Task: estimate the rev-vdW-DF2 result for the band of the Mo-Cl stretch of Cl bonded to Mo (one mode per cell) at the reacting site after the step O-H* + (O)2MoCl3* → (O)3MoCl2* + HCl (earlier: MoCl5 binds at O-H and loses Cl as HCl, then the grafted group loses Cl as HCl to another O-H) on amorphous SiO2 with 4.1 OH per nm² (1.5 nm² cell) (remark: not checked against measurements; one small patch, and a learned potential made the glass; the product may have lower forms; less sure, as it couples to atoms that were held).
Answer: IR band intensity per simulation cell (electric field along the surface normal) 30 km/mol